DFT (r2SCAN) predicts that Mg4Rh3Ag (space group R-3m) has a plasma frequency ωp of 5.08 eV, a √⟨v_F²⟩ of 6.16 ×10⁵ m/s, a resistivity–mean free path product (ρλ) of 13.7 ×10⁻¹⁶ Ω m², a smallest principal plasma frequency of 4.94 eV, a largest intraband plasma frequency of 5.14 eV and an electrical resistivity times electron mean free path (ρ·λ) for transport along the best axis of 13.6 ×10⁻¹⁶ Ω m².
DFT (r2SCAN) gives Zn2PtO4 (space group Imma) a nearest-neighbour bond length d(Zn–O) of 1.94 Å and a nearest-neighbour bond length d(Pt–O) of 2.02 Å.